Relaxed structures from a DFT study of interstitial In near the interface of amorphous HfO2 on amorphous InGaZn4O7

They can include metastable forms and reference structures, such as a clean host or a free molecule. Learned potentials proposed many of the starting structures, and made any amorphous part.

A periodic cell (Ga11Hf40In12O157Zn44, charge +3), relaxed in r2SCAN:
264
Lattice="11 0 0 0 11 0 0 0 26.5684" pbc="T T T"
O 4.32 8.608 0.21
O 10.89 7.098 0.557
O 2.895 6.458 0.708
In 1.43 2.474 0.867
O 9.675 9.485 0.854
O 6.726 8.96 0.952
Zn 7.301 7.103 1.146
Zn 0.126 10.757 1.083
O 6.151 5.535 1.314
Zn 5.885 1.793 1.45
O 1.225 4.43 1.516
Zn 2.812 8.34 1.54
O 1.824 9.946 1.528
O 5.14 10.985 1.548
In 7.963 10.497 1.608
O 10.834 1.538 2.038
Zn 4.412 6.002 1.985
Zn 3.292 0.042 2.181
Zn 10.158 7.933 2.182
O 7.781 1.435 2.315
O 2.612 1.846 2.482
O 5.405 3.238 2.599
O 8.907 4.125 2.646
Zn 5.506 9.136 2.572
Zn 6.937 4.365 2.672
Ga 9.284 2.358 2.769
O 8.415 7.261 2.784
O 4.225 7.775 2.905
Zn 1.469 5.17 3.238
O 3.443 5.397 3.616
O 0.121 6.525 3.639
O 7.035 9.962 3.6
Zn 0.972 1.844 3.721
In 3.723 3.205 3.732
O 10.255 9.187 3.891
O 4.012 10.558 4.015
In 9.072 5.704 4.094
Zn 5.792 0.276 4.376
Zn 8.21 8.675 4.418
O 9.951 1.892 4.511
O 1.719 3.51 4.456
O 7.121 4.895 4.594
Ga 3.604 7.022 4.623
O 2.195 8.363 4.574
Ga 0.408 7.978 4.749
Zn 10.148 10.955 4.682
O 5.022 2.067 5.039
O 1.282 0.304 5.091
Ga 2.744 10.036 5.169
Zn 6.363 3.379 5.396
O 8.312 7.208 5.652
O 5.057 7.38 5.708
O 10.083 4.973 5.847
Zn 1.071 4.691 5.908
Zn 6.563 6.168 6.037
Zn 9.581 3.086 6.083
O 8.932 10.438 6.1
O 2.406 6.106 6.226
O 6.017 10.887 6.393
Ga 1.213 1.363 6.631
O 0.13 7.974 6.568
O 7.774 2.448 6.713
Zn 5.396 9.015 6.657
Zn 4.691 1.35 6.79
O 5.393 4.511 6.833
Ga 7.711 0.533 6.901
O 0.467 2.993 6.927
O 3.297 9.505 6.893
In 9.522 6.587 7.285
Zn 10.216 9.599 7.33
O 2.877 1.154 7.416
Zn 3.757 5.313 7.401
Zn 2.029 7.722 7.496
O 0.217 0.268 7.743
O 7.699 5.525 7.919
In 6.659 3.659 8.321
O 6.399 8.385 8.264
Ga 2.676 10.494 8.475
O 5.229 2.073 8.569
O 7.732 0.311 8.721
Zn 0.692 3.911 8.685
O 10.77 5.617 8.71
O 3.54 6.949 8.742
O 9.424 8.417 8.718
O 2.658 4.158 8.849
O 1.546 9.082 8.909
Zn 3.339 2.374 9.217
Zn 4.663 8.424 9.311
Zn 5.793 0.515 9.536
Ga 0.301 0.97 9.451
In 6.775 6.503 9.486
O 4.221 10.297 9.602
In 7.737 9.376 9.743
O 10.711 2.639 9.796
O 2.109 0.859 9.881
O 5.362 4.972 9.933
In 10.937 8.957 10.243
In 3.313 5.609 10.329
Zn 8.271 1.371 10.401
O 7.391 3.154 10.356
Ga 10.316 5.92 10.428
O 10.162 10.919 10.382
O 6.069 8.035 10.735
O 8.449 6.153 10.81
O 6.916 0.004 11.052
O 0.465 7.171 11.143
Zn 5.572 3.44 11.155
O 4.061 2.162 11.28
O 8.945 8.927 11.463
In 3.393 0.026 11.578
Zn 8.392 4.313 11.587
Zn 10.685 2.645 11.745
O 10.375 4.575 11.723
O 2.182 4.776 11.884
O 1.681 9.859 11.979
Zn 2.424 2.878 12.105
O 3.734 6.936 12.075
Zn 2.056 7.998 12.147
Zn 9.508 10.65 12.223
O 9.059 1.601 12.285
Zn 8.427 7.385 12.442
Ga 5.226 7.984 12.396
O 4.778 9.751 12.621
O 0.973 1.837 12.922
Zn 6.449 10.787 12.895
O 5.136 4.216 12.98
Zn 0.42 5.555 13.072
O 6.619 7.102 13.287
O 8.152 4.137 13.538
Zn 3.314 5.333 13.457
O 3.71 0.839 13.695
O 6.529 1.623 13.723
Zn 1.165 10.864 13.703
Ga 8.247 2.303 13.824
Zn 6.517 5.199 13.845
O 1.45 7.125 13.767
O 10.325 9.956 13.824
O 9.573 6.657 13.871
Hf 4.725 2.507 14.062
O 2.835 3.356 14.093
O 7.251 9.671 14.297
Zn 10.804 8.108 14.379
O 10.881 4.271 14.672
Zn 4.183 10.22 14.715
O 4.626 8.216 14.85
Hf 1.142 2.714 14.933
O 2.241 9.702 14.972
O 9.27 1.55 15.172
Hf 6.67 7.925 15.303
Hf 8.936 10.341 15.333
Hf 9.259 5.271 15.372
O 3.104 5.733 15.382
Hf 2.631 7.717 15.444
O 1.032 0.864 15.569
O 7.139 5.928 15.598
O 5.019 3.366 15.878
O 8.607 8.356 16.019
O 8.15 3.789 16.225
O 0.697 7.799 16.192
O 4.985 0.124 16.458
O 10.42 9.956 16.572
O 7.771 0.251 16.715
O 1.876 3.271 16.759
Hf 1.417 10.29 16.894
Hf 3.271 4.735 17.137
Hf 8.751 2.069 17.184
O 9.747 6.027 17.17
O 5.009 6.061 17.229
O 6.062 8.397 17.188
Hf 6.543 4.692 17.343
O 2.954 8.685 17.265
In 4.994 1.943 17.398
Hf 10.168 8.018 17.506
Hf 6.279 10.261 17.756
O 10.243 3.492 17.962
O 2.043 0.765 18.058
O 7.016 2.632 18.134
O 10.11 1.002 18.311
O 4.667 3.837 18.389
O 2.747 6.154 18.388
Hf 4.332 7.637 18.361
Hf 0.861 2.288 18.536
O 7.585 5.603 18.678
O 0.327 9.399 18.686
O 8.645 8.66 18.841
O 4.833 9.646 19.061
O 7.406 0.112 19.212
Hf 9.49 5.045 19.169
O 2.17 3.754 19.331
O 4.999 1.441 19.389
O 0.223 6.862 19.363
Hf 9.373 10.554 19.624
O 5.631 7.241 19.918
O 8.618 3.459 20.177
Hf 1.703 5.606 20.194
Hf 4.017 3.195 20.296
Hf 7.12 1.879 20.406
Hf 7.625 7.73 20.382
Hf 1.046 8.713 20.414
O 0.558 1.933 20.52
O 2.786 7.544 20.532
O 2.346 10.283 20.516
Hf 4.292 10.848 20.567
O 10.836 4.635 20.738
O 8.929 1.033 20.903
O 8.877 6.336 20.898
O 5.845 3.419 21.082
O 10.863 10.304 21.093
O 3.507 4.994 21.234
O 3.279 1.588 21.272
O 8.398 9.424 21.282
O 6.053 0.486 21.527
Hf 9.93 2.691 21.58
Hf 4.638 7.351 21.737
Hf 1.514 0.645 21.873
O 4.601 9.409 21.972
O 10.878 7.962 22.088
O 6.638 8.011 22.216
O 1.329 5.941 22.318
Hf 10.117 5.884 22.508
O 7.809 2.543 22.577
O 5.689 5.868 22.694
O 10.781 1.148 22.947
Hf 9.794 9.845 22.868
Hf 6.434 10.049 22.877
O 1.694 3.301 22.998
Hf 6.484 4.053 22.975
O 1.646 9.688 22.996
O 10.225 3.926 23.19
Hf 2.917 4.719 23.232
O 8.209 5.488 23.439
O 3.462 7.191 23.38
Hf 1.436 7.696 23.527
O 4.565 3.453 23.618
O 8.193 10.888 23.552
O 2.274 0.995 23.808
O 8.729 8.284 23.831
Hf 7.028 7.054 24.154
O 5.66 0.534 24.272
Hf 0.502 2.456 24.496
O 10.845 6.692 24.476
O 5.916 8.834 24.579
Hf 7.702 1.483 24.71
O 10.761 9.607 24.709
Hf 3.997 1.877 24.886
O 7.138 3.553 24.943
Zn 9.097 4.121 24.918
O 2.357 5.682 24.924
Hf 1.793 10.42 25.027
O 9.492 2.069 25.093
O 5.505 6.082 25.284
O 2.105 8.407 25.312
Hf 3.835 7.164 25.536
O 2.361 2.905 25.614
O 10.93 4.078 25.746
Hf 9.771 8.084 25.673
O 3.599 0.027 25.799
O 8.121 6.96 25.933
O 0.758 0.861 26.058
Hf 5.485 10.164 26.154
O 7.255 0.361 26.331
Zn 5.867 4.385 26.28
O 5.102 2.576 26.372
Hf 1.024 5.603 26.477

A periodic cell (Ga11Hf40In12O157Zn44, charge +3), relaxed in r2SCAN:
264
Lattice="11 0 0 0 11 0 0 0 26.5684" pbc="T T T"
O 4.387 8.548 0.215
O 10.957 7.07 0.519
O 2.972 6.432 0.664
O 9.736 9.454 0.826
In 1.437 2.48 0.86
O 6.741 8.935 0.996
Zn 7.331 7.086 1.081
Zn 0.179 10.737 1.059
O 6.184 5.519 1.285
Zn 5.903 1.769 1.477
O 1.292 4.444 1.484
Zn 2.857 8.297 1.504
O 1.86 9.898 1.522
In 8.009 10.459 1.577
O 5.168 10.959 1.555
O 10.847 1.519 2.025
Zn 4.438 5.971 1.987
Zn 10.182 7.89 2.144
Zn 3.312 0.026 2.158
O 7.797 1.398 2.257
O 2.607 1.818 2.482
O 5.378 3.228 2.591
O 8.888 4.074 2.642
Zn 5.524 9.117 2.597
Zn 6.915 4.334 2.681
O 8.434 7.222 2.74
Ga 9.287 2.309 2.763
O 4.244 7.748 2.926
Zn 1.476 5.151 3.222
O 3.452 5.376 3.62
O 0.124 6.51 3.605
O 7.057 9.96 3.621
Zn 0.968 1.785 3.726
In 3.714 3.183 3.745
O 10.229 9.164 3.896
O 4.011 10.554 4.011
In 9.057 5.667 4.056
Zn 5.794 0.239 4.407
O 1.694 3.484 4.436
Zn 8.203 8.621 4.377
O 9.908 1.815 4.515
O 7.108 4.825 4.621
Ga 3.614 6.991 4.641
O 2.201 8.341 4.62
Ga 0.403 7.959 4.72
Zn 10.081 10.887 4.779
O 5.035 2.036 5.037
O 1.248 0.264 5.122
Ga 2.745 10.033 5.163
Zn 6.375 3.328 5.484
O 8.256 7.156 5.606
O 10.052 4.926 5.794
O 5.047 7.38 5.756
Zn 1.054 4.66 5.9
Zn 6.503 6.113 6.027
Zn 9.533 3.048 6.061
O 2.404 6.069 6.224
O 8.934 10.322 6.252
O 0.125 7.891 6.535
O 6.005 10.877 6.454
Ga 1.123 1.322 6.663
Zn 5.393 9.001 6.723
Zn 4.631 1.359 6.778
O 7.778 2.383 6.795
O 5.233 4.49 6.808
Ga 7.708 0.483 6.926
O 0.414 2.975 6.908
O 3.352 9.536 6.883
In 9.449 6.526 7.213
O 2.807 1.172 7.413
Zn 2.04 7.723 7.395
Zn 10.376 9.473 7.463
Zn 3.636 5.29 7.555
O 0.044 0.294 7.757
O 7.553 5.54 7.929
In 6.343 3.762 8.434
O 6.385 8.479 8.41
Ga 2.746 10.535 8.459
O 5.087 2.057 8.557
O 10.607 5.516 8.645
Zn 0.497 3.819 8.696
O 1.518 9.157 8.741
O 7.696 0.317 8.836
O 3.373 6.992 8.827
O 9.524 8.179 8.753
O 2.439 4.226 8.935
Zn 3.185 2.429 9.262
Zn 4.58 8.394 9.449
Zn 5.796 0.527 9.484
Ga 0.251 0.768 9.528
In 6.692 6.582 9.501
In 8.056 9.342 9.59
O 4.221 10.291 9.646
Zn 8.599 1.861 9.68
O 10.497 2.432 9.717
O 2.048 0.771 9.873
O 5.23 5.05 9.88
O 7.241 3.211 10.331
Ga 10.158 6.146 10.274
In 2.645 5.836 10.423
O 10.292 10.507 10.469
In 0.695 9.01 10.606
O 8.382 6.506 10.85
O 5.872 7.918 10.874
O 0.66 6.997 10.992
O 3.733 2.366 11.2
O 5.967 0.583 11.43
Zn 4.933 3.908 11.352
Zn 8.263 4.632 11.445
O 10.218 4.652 11.467
In 3.663 0.189 11.631
O 8.743 1.539 11.616
O 8.091 9.384 11.643
Zn 10.372 2.739 11.772
O 1.988 4.702 12.044
Ga 7.015 2.072 12.066
O 1.919 9.921 12.066
O 3.624 6.771 12.176
Zn 9.404 10.829 12.303
Zn 2.259 2.792 12.38
Ga 5.214 7.592 12.518
Zn 6.489 10.127 12.631
Zn 8.321 7.742 12.716
Zn 0.372 5.694 12.873
Zn 2.659 8.386 12.915
O 0.621 1.956 12.992
O 7.635 3.782 12.992
O 4.644 9.315 13.041
O 4.855 4.108 13.251
Zn 3.178 5.221 13.556
O 3.459 0.726 13.654
O 9.553 6.676 13.733
O 10.311 9.813 13.71
O 6.285 1.754 13.786
O 6.384 6.914 13.786
Zn 1.058 10.892 13.814
O 1.511 7.266 13.905
O 9.076 0.953 14.109
Zn 6.369 4.969 14.063
O 7.49 9.299 14.137
Zn 10.782 8.107 14.347
O 2.644 3.172 14.398
O 10.978 4.618 14.464
Hf 4.505 2.276 14.611
In 8.053 2.626 14.736
Hf 0.725 2.796 15.013
Zn 3.941 10.229 14.976
O 2.011 9.567 15.245
Hf 8.748 10.418 15.282
O 3.155 5.792 15.369
O 0.741 0.864 15.569
Hf 9.556 5.54 15.612
O 7.576 4.704 15.669
Hf 6.635 8.021 15.651
Hf 2.223 7.526 15.92
O 4.808 0.796 16.028
O 9.733 3.126 16.04
O 4.518 8.528 15.959
O 4.959 3.719 16.075
O 8.498 7.372 16.134
O 0.264 7.071 16.154
O 7.746 1.21 16.325
O 10.177 9.549 16.413
O 7.04 9.764 16.584
O 1.593 3.421 16.796
Hf 3.293 4.561 16.974
O 5.813 6.754 17.08
Hf 1.124 10.471 17.057
Hf 6.112 0.362 17.48
Hf 6.503 4.905 17.569
O 9.688 5.693 17.65
Hf 9.036 2.134 17.702
Hf 10.053 7.807 17.689
O 2.403 8.844 17.653
O 3.03 6.433 17.752
O 2.212 0.822 18.013
Hf 4.351 8.027 18.02
O 10.545 0.842 18.101
O 7.68 3.437 18.48
O 4.808 4.408 18.487
O 4.964 9.995 18.513
Hf 1.107 2.351 18.568
O 0.057 9.433 18.706
O 7.835 0.651 18.792
O 10.278 3.29 18.85
O 8.549 8.669 18.763
O 5.349 1.614 19.133
O 7.412 5.961 19.064
O 2.351 3.955 19.161
O 0.477 6.998 19.299
Hf 9.134 4.928 19.528
Hf 9.446 10.506 19.618
O 5.487 7.637 19.74
Hf 4.231 3.277 20.101
Hf 1.704 5.646 20.275
Hf 7.571 7.723 20.265
Hf 1.154 8.756 20.296
Hf 4.433 10.924 20.265
O 2.493 10.285 20.374
O 0.943 1.978 20.539
Hf 7.241 1.959 20.569
O 2.759 7.468 20.62
O 9.169 1.227 20.764
O 10.878 4.788 20.817
O 8.508 3.683 21.014
O 8.966 6.487 20.981
O 3.518 1.577 21.085
O 5.905 3.468 21.085
O 8.594 9.43 21.119
O 0.01 10.357 21.082
O 6.259 0.288 21.207
O 3.57 4.968 21.204
Hf 10.325 2.748 21.528
Hf 4.667 7.374 21.614
O 4.592 9.487 21.78
Hf 1.747 0.601 21.863
O 0.073 7.974 22.02
O 6.677 8.126 22.146
O 1.423 5.888 22.368
O 5.845 5.901 22.508
Hf 10.143 5.952 22.61
O 7.401 2.175 22.724
Hf 9.861 9.739 22.778
O 10.969 1.205 22.862
O 1.788 3.251 22.945
Hf 6.282 10.1 22.86
Hf 6.623 4.05 22.987
O 1.829 9.698 22.982
O 10.319 3.907 23.221
Hf 3.023 4.669 23.184
O 3.611 7.216 23.339
O 8.263 5.417 23.507
Hf 1.599 7.697 23.455
O 8.189 10.676 23.504
O 8.975 8.019 23.617
O 4.684 3.483 23.664
O 2.424 0.982 23.8
Hf 7.093 7.076 24.02
O 5.634 0.485 24.238
Hf 0.595 2.432 24.474
O 0.024 6.665 24.496
Hf 7.77 1.385 24.646
O 5.907 8.784 24.55
O 10.828 9.588 24.637
Hf 4.073 1.898 24.911
O 2.513 5.651 24.887
O 9.581 1.953 24.988
O 7.273 3.485 24.977
Zn 9.188 4.015 24.951
Hf 1.89 10.401 25.01
O 5.63 6.023 25.165
O 2.214 8.387 25.275
Hf 3.967 7.13 25.482
O 2.426 2.898 25.614
Hf 9.887 8.055 25.623
O 3.653 0.026 25.842
O 0.004 4.02 25.77
O 8.145 7.12 25.858
O 0.836 0.837 26.038
Zn 5.978 4.36 26.244
Hf 5.514 10.121 26.17
O 7.286 0.257 26.273
O 5.199 2.555 26.384
Hf 1.128 5.596 26.412

A periodic cell (Ga11Hf40In12O157Zn44, charge +3), relaxed in r2SCAN:
264
Lattice="11 0 0 0 11 0 0 0 26.5684" pbc="T T T"
O 4.378 8.575 0.242
O 10.972 7.061 0.507
O 2.983 6.447 0.683
O 9.758 9.445 0.817
In 1.448 2.457 0.864
O 6.756 8.93 0.976
Zn 7.333 7.077 1.061
Zn 0.219 10.71 1.063
O 6.204 5.499 1.267
Zn 5.925 1.767 1.444
O 1.326 4.428 1.494
Zn 2.866 8.289 1.543
In 8.025 10.455 1.544
O 5.182 10.959 1.55
O 1.855 9.873 1.661
O 10.873 1.496 2.039
Zn 4.465 5.962 1.978
Zn 10.206 7.885 2.125
Zn 3.34 0.015 2.173
O 7.819 1.385 2.25
O 2.63 1.804 2.489
O 5.415 3.211 2.588
O 8.93 4.055 2.619
Zn 6.954 4.32 2.644
Zn 5.543 9.113 2.569
O 8.463 7.198 2.721
Ga 9.311 2.288 2.756
O 4.291 7.726 2.946
Zn 1.512 5.135 3.229
O 3.485 5.356 3.623
O 0.158 6.505 3.589
O 7.094 9.942 3.608
Zn 0.994 1.76 3.728
In 3.745 3.163 3.731
O 10.237 9.155 3.912
In 9.108 5.642 4.029
O 4.061 10.538 4.028
Zn 8.21 8.563 4.317
Zn 5.852 0.214 4.407
O 9.918 1.8 4.519
O 1.73 3.456 4.456
O 7.161 4.809 4.589
O 2.238 8.319 4.628
Ga 3.657 6.967 4.653
Ga 0.435 7.955 4.701
Zn 10.062 10.873 4.789
O 5.079 2.007 5.021
O 1.284 0.252 5.133
Ga 2.773 10.017 5.15
Zn 6.388 3.329 5.443
O 8.287 7.135 5.592
O 10.116 4.917 5.779
O 5.08 7.373 5.786
Zn 1.127 4.641 5.918
Zn 9.564 3.048 6.044
Zn 6.542 6.096 5.983
O 2.477 6.044 6.242
O 8.986 10.366 6.333
O 0.177 7.873 6.521
O 6.067 10.858 6.485
Ga 1.173 1.319 6.66
Zn 4.674 1.322 6.752
O 7.809 2.417 6.818
O 5.312 4.499 6.777
Zn 5.399 9.001 6.751
O 0.429 2.955 6.925
O 3.36 9.533 6.887
Ga 7.747 0.524 6.982
In 9.508 6.5 7.182
O 2.856 1.184 7.435
Zn 2.085 7.709 7.379
Zn 10.463 9.469 7.456
Zn 3.742 5.301 7.6
O 0.125 0.295 7.784
O 7.658 5.507 7.955
In 6.451 3.723 8.392
O 5.194 2.031 8.499
O 6.352 8.498 8.483
Ga 2.758 10.518 8.463
Zn 0.485 3.769 8.702
O 10.632 5.479 8.677
O 9.569 8.156 8.691
O 1.53 9.133 8.759
O 7.745 0.366 8.911
O 2.424 4.207 8.9
O 3.349 6.973 8.858
Zn 3.266 2.44 9.18
In 6.67 6.607 9.429
Zn 5.784 0.494 9.484
Ga 0.305 0.766 9.549
In 8.12 9.339 9.492
Zn 4.519 8.349 9.582
O 4.222 10.255 9.648
O 5.305 5.017 9.718
O 2.085 0.746 9.893
Zn 8.677 1.828 9.881
O 10.527 2.411 9.857
Ga 10.022 6.147 10.233
In 2.417 5.801 10.361
O 10.296 10.505 10.436
O 7.241 3.062 10.485
In 0.727 8.995 10.634
O 8.331 6.665 10.787
O 3.84 2.376 11.039
O 0.527 6.975 10.986
O 5.83 7.926 11.034
Zn 4.969 3.945 11.365
O 5.949 0.406 11.452
O 9.854 4.647 11.501
Zn 7.97 4.745 11.542
O 8.084 9.44 11.532
In 3.618 0.21 11.622
Zn 10.475 2.864 11.886
Ga 6.946 1.836 11.971
O 1.678 4.668 11.984
O 3.545 6.7 11.985
O 8.79 1.575 12.062
O 1.829 9.943 12.122
Zn 9.406 10.74 12.205
Ga 5.359 6.734 12.314
Zn 2.427 2.852 12.386
O 6.334 5.115 12.359
Zn 6.267 9.619 12.425
Zn 8.432 7.845 12.622
Zn 0.121 5.683 12.805
Zn 2.921 8.448 12.868
O 0.686 2.15 13.14
O 4.421 9.65 13.084
O 4.125 3.96 13.211
O 3.217 1.154 13.466
Zn 2.802 5.469 13.477
O 6.368 2.408 13.616
O 9.664 6.83 13.653
O 10.148 9.958 13.774
Zn 1.171 0.086 13.851
O 1.661 7.431 13.865
O 7.389 8.976 13.997
O 5.614 6.901 14.113
Zn 10.954 8.247 14.247
O 10.885 4.669 14.449
Zn 5.793 4.962 14.355
Hf 4.361 2.371 14.624
In 7.867 2.651 14.988
Zn 3.934 10.176 14.993
Hf 0.611 2.895 15.209
O 2.651 3.07 15.299
O 2.923 5.775 15.342
O 1.988 9.708 15.283
Hf 8.718 9.893 15.377
O 7.572 4.844 15.502
O 0.626 0.935 15.588
Hf 9.511 5.681 15.608
O 8.611 0.81 15.701
Hf 6.404 7.907 15.678
O 4.79 0.736 15.807
O 4.993 4.028 15.887
Hf 2.218 7.59 15.942
O 8.489 7.574 16.033
O 9.613 3.222 16.059
O 0.246 7.068 16.104
O 4.371 8.48 16.069
O 6.854 9.795 16.45
O 10.319 9.457 16.457
O 6.847 2.35 16.8
Hf 3.114 4.513 16.894
O 1.154 3.74 17.032
O 5.762 6.645 17.133
Hf 1.093 10.564 17.094
Hf 6.014 0.444 17.415
Hf 6.432 4.66 17.523
Hf 8.879 2.081 17.667
O 9.596 5.75 17.658
O 2.97 6.408 17.721
O 2.301 8.853 17.7
Hf 10.165 7.785 17.762
O 2.175 0.992 17.97
O 10.495 0.854 18.109
Hf 4.255 7.981 18.109
O 4.693 4.199 18.351
O 4.863 10.034 18.462
O 7.795 0.549 18.619
Hf 0.968 2.419 18.618
O 8.57 8.645 18.718
O 7.654 3.432 18.776
O 0.043 9.478 18.771
O 10.085 3.213 18.916
O 7.315 5.91 19.064
O 5.301 1.586 19.162
O 2.295 3.943 19.253
O 0.479 7.023 19.304
Hf 9.013 4.902 19.547
Hf 9.412 10.508 19.601
O 5.478 7.681 19.746
Hf 4.152 3.254 20.097
Hf 7.55 7.708 20.205
Hf 4.414 10.912 20.248
Hf 1.693 5.652 20.288
Hf 1.154 8.785 20.318
O 2.455 10.324 20.338
O 2.798 7.499 20.521
O 0.887 2.022 20.583
Hf 7.163 1.981 20.552
O 9.08 1.255 20.703
O 10.838 4.782 20.802
O 8.935 6.498 20.966
O 6.269 0.235 21.144
O 3.487 1.565 21.095
O 5.837 3.47 21.073
O 8.572 9.42 21.093
O 10.976 10.385 21.11
O 8.409 3.767 21.223
O 3.594 5.034 21.172
Hf 10.245 2.752 21.542
Hf 4.663 7.376 21.615
Hf 1.714 0.616 21.848
O 4.561 9.487 21.787
O 0.056 7.974 22.015
O 6.662 8.118 22.13
O 1.431 5.918 22.346
O 5.828 5.893 22.549
Hf 10.14 5.951 22.576
O 7.316 2.1 22.71
Hf 9.82 9.718 22.767
Hf 6.268 10.101 22.834
O 10.959 1.26 22.861
Hf 6.738 4.062 22.893
O 1.836 9.696 22.945
O 1.874 3.328 23.019
O 10.355 3.92 23.234
Hf 3.127 4.738 23.184
O 3.586 7.208 23.325
O 8.286 5.45 23.499
Hf 1.572 7.706 23.464
O 8.174 10.669 23.505
O 8.955 8.025 23.618
O 4.725 3.499 23.662
O 2.407 1.003 23.779
Hf 7.076 7.077 24.015
O 5.61 0.465 24.231
Hf 0.622 2.473 24.458
O 0.019 6.658 24.486
O 5.875 8.779 24.543
Hf 7.758 1.393 24.632
O 10.84 9.565 24.603
Hf 4.078 1.927 24.871
O 7.3 3.513 24.919
O 2.532 5.663 24.905
O 9.573 1.962 24.968
Zn 9.209 4.018 24.964
Hf 1.888 10.421 24.973
O 5.616 6.061 25.194
O 2.22 8.414 25.27
Hf 3.962 7.167 25.491
O 2.442 2.883 25.647
Hf 9.891 8.042 25.608
O 3.637 0.035 25.832
O 0.015 4.016 25.793
O 8.152 7.108 25.85
O 0.835 0.818 26.041
Hf 5.499 10.137 26.148
Zn 5.983 4.366 26.182
O 7.275 0.266 26.264
O 5.239 2.546 26.345
Hf 1.15 5.583 26.423
